Computed values

Task: estimate the DFT-PBEsol result for B2 BeCu (remark: not checked against measurements).
Answer: ballistic conductance per unit area across the (001) plane 1.15 ×10¹⁵ S/m², ballistic conductance per unit area across the (110) plane 1.17 ×10¹⁵ S/m², ballistic conductance per unit area across the (111) plane 1.23 ×10¹⁵ S/m² and mean ballistic G/A, averaged over all planes 1.19 ×10¹⁵ S/m²